First-principles data

- calcium palladium germanide CaPd2Ge2 [I4/mmm, No. 139], (103) surface, outermost layer Pd, subsurface Ge: r2SCAN meta-GGA direction-averaged surface stress (tensile positive) 0.5 N/m
- BaLaAuTe2S [Cmcm, No. 63], (130) surface, outermost layer Au, subsurface S: r²SCAN+rVV10 specific surface energy 0.47 J/m²